Calculated properties

Calculations on VTiNb₂S₂O₆ (Amm2) with DFT-HSE06 (remark: doubtful: it includes the strain energy of another functional's geometry) yield a ΔEf of -2.27 eV/atom.

Calculations on Ga₂S₂Te (I4₁md) with DFT-PBEsol yield a ΔEf of -0.57 eV/atom.